Simulation summary

Hf2S3 in Cc was studied in DFT-HSE06, where its theoretical band gap equals 0.00 eV.
Within DFT-r2SCAN, Rh5HfP in P4/mmm is found to have a states at the Fermi level per eV per atom of its element (Hf 5d) of 0.18, a states at the Fermi level per eV per atom of its element (Rh 4d) of 0.59 and a states at the Fermi level per eV per atom of its element (P 3p) of 0.12.